Calculated properties

## amorphous Ga-Zn oxide (Ga:Zn = 1:5), Ga atom (neighbours O at 1.84, 1.84 and 1.85 Å; H at 1.67 Å; nearest metal Zn at 3.04 Å; 1.67 Å from the defect) at an O vacancy holding one H (charge +1; as H on metal; the missing O was bonded to 1 Ga and 2 Zn; nearest metals Ga at 1.7 Å, Zn at 1.9 Å, Zn at 2.1 Å, Ga at 3.2 Å and Zn at 3.2 Å)
r²SCAN ΔSCF results
remark: not checked against measurements; a learned potential made the glass; without the cell's charged background, about 0.2 eV higher per unit of positive charge
Ga 2p XPS binding energy shift vs. the mean over Ga atoms in the defect-free film: 0.50 eV

## zinc-blende Ge0.5Si0.5 (space group F-43m, No. 216), P interstitial, ordered host, defect in charge state -1
r²SCAN results
minimum phosphorus–silicon separation r_min: 2.15 angstrom
radial force constant of the shortest P–Si pair: 12.4 eV/Å²
minimum phosphorus–germanium separation r_min: 2.28 angstrom
radial force constant of the shortest P–Ge pair: 9.4 eV/Å²
P–Si distance to the 2nd nearest Si atom: 2.39 angstrom
radial P–Si force constant kr (2nd closest neighbouring Si atom): 2.6 eV/Å²

## HfZrO4 (space group Pc), C on O's site, on the O site with 1 Hf + 2 Zr neighbours at a mean 2.11 Å, net spin 1 μB at charge +1 and 0 μB at charge 0, in a metastable form at charge +1
HISS results
remark: one charge is never the lowest (negative U); the host also self-traps holes; such values missed their lab check
Eem^vert (h⁺ capture, initial q = 0): 2.49 eV
E_opt (vertical), hole photoionization to the valence band from charge +1: 4.80 eV

## the transition state of the gas-phase abstraction Ir(Me-amd)(CO)2 + H → Ir(CH3NC(CH2)NCH3)(CO)2 + H2, doublet path; Me-amd: N,N'-dimethylacetamidinate
ωB97X-D3(BJ) results
d(C–H) of the breaking bond: 1.34 angstrom
bond order (Mayer) of the C–H bond undergoing cleavage: 0.49
r_H–H (bond being formed): 0.96 angstrom
MBO(H–H) for the bond being formed: 0.50

## β-Si3N4 (space group P63/m), Si on N's site next to interstitial H, on the N site with 3 Si neighbours at a mean 1.74 Å, net spin 0 μB at charge 0 and 1 μB at charge -1
HSE results
remark: one charge is never the lowest (negative U); such values missed their lab check
relaxation energy in charge state 0, from the equilibrium geometry of charge state -1: 1.78 eV
relaxation energy in charge state -1, from the equilibrium geometry of charge state 0: 1.05 eV

## cubic Sc2O3 (space group Ia-3), vacancy of O next to interstitial H, charge +1, C1 symmetry, local vibrational mode: the 3rd highest of 3
HSE06 at r²SCAN's lattice results
remark: the H fills the vacancy
harmonic vibrational frequency: 881 cm⁻¹

## hydroxylated monoclinic HfO2(-111), with 2.3 terminal OH, 2.3 bridging OH and 2.3 H2O per nm², N atom (bonded to 2 C and Hf; N-C 1.45 Å, N-Hf 2.07 Å; one of 2 alike) of intact adsorbed Hf(NMe2)4, coverage 0.76 per nm²
r²SCAN ΔSCF on r²SCAN+rVV10 geometries results
remark: its lab check passed, but had no case like this; at best metastable, as a reacted form is lower; a bond of the surface opens
N 1s BE (vs. E_vac of the adsorbate-free surface, one-point calibration to experiment): 402.16 eV

## MgO (space group Fm-3m), N on O's site next to Sc on Mg's site, charge 0, atom: Mg with 1 N at 2.10 Å and 5 O at 2.12 to 2.13 Å, 2.1 Å from the defect
r²SCAN ΔSCF results
remark: such values missed their lab check, which had only other elements; the frozen core may make Mg's shifts 10 to 20% too large
Mg 2p core-electron binding energy shift (ΔCEBE) relative to the pristine lattice: -0.47 eV
initial-state contribution to the Mg 2p core-level shift relative to the perfect crystal: -0.36 eV
final-state term of the Mg 2p CLS (referenced to the defect-free bulk): -0.11 eV

## initially clean Si(100)-p(2×2) with buckled dimers after adsorption of 1.7 S atoms per nm², removal of one surface atom as Si(g), A = 1.18 nm² per surface cell
RPBE//r²SCAN+rVV10 results
remark: not checked against measurements; an upper bound
E_rem, lowest value among the sites found, any ligands sourced from the surface: 4.73 eV

## scission of the Si-N bond of Si(OH)3-NHSiH3 (a Si3N4 model cluster) by OH⁻ in aqueous solution, 1 additional explicit water molecule(s), etchant 1 mol/L, associative pathway
B3LYP-D4/C-PCM results
remark: this method missed its lab check; with so few waters the barrier may be far off; ωB97M-V's Si-N barriers are far below those from measured etch rates
free energy difference at 25 °C between the two points that fix the ωB97M-V barrier (upper minus lower): 70.0 kJ mol⁻¹

## Sb substituting for Ru in amorphous Ru70Ta30, averaged over sites
RPBE on r²SCAN geometries results
remark: not checked against measurements; a learned potential made the glass; only 2 sites gave a value; sites were chosen for an easy hop of the host's atom
binding energy to a neighboring Ru vacancy (positive = attractive): 0.55 eV
hopping barrier to a neighbouring vacant Ru site: 0.23 eV

## a-GaZnO (Ga:Zn = 1:1), O atom (bonded to 2 Ga and 1 Zn at 1.82 to 1.96 Å) (the higher in coupling of 2 such), non-defective cell, melt-quench realization 4
r²SCAN with semicore states results
remark: such values missed their lab check; a learned potential made the glass
NQCC C_Q for ¹⁷O: 5.82 MHz

## tantalum nitride (TaN) (space group P-6m2, No. 187), Mn-for-N substitution
PBEsol on r²SCAN geometries results
remark: not checked against measurements
solution energy of Mn relative to bulk Mn and N2: 7.97 eV

## interstitial O near the interface of amorphous SiO2 on amorphous InGaZnO4, 1.8 Å into the amorphous SiO2 from interface 1, bonded to 2 Si at charge +2, bonded to 2 Si at charge -2
HSE results
remark: one site in one model; this method missed its lab check; includes rebonding
configuration coordinate displacement ΔQ for the 0/-2 transition: 14.8 amu^½ Å

## transition state for the gas-phase protolysis reaction PtClI(CO)2 + HI → PtI2(CO)2 + HCl, singlet-state reaction
ωB97X-D3(BJ) results
magnitude of the imaginary vibrational frequency: 696 cm⁻¹
Hirshfeld fragment charge (first reactant): 0.18 e

## amorphous Ga-Zn oxide (Ga:Zn = 2:1), O atom (bonded to 2 Ga and 1 Zn; 3.64 Å from the defect) at an O vacancy holding one H (charge +1; as H on metal; the missing O was bonded to 2 Ga and 1 Zn; nearest metals Ga at 1.7 Å, Zn at 1.8 Å, Ga at 3.0 Å, Zn at 3.3 Å and Ga at 3.5 Å)
r²SCAN results
remark: such values missed their lab check; a learned potential made the glass
NQCC C_Q for ¹⁷O: 5.54 MHz
EFG tensor asymmetry: 0.66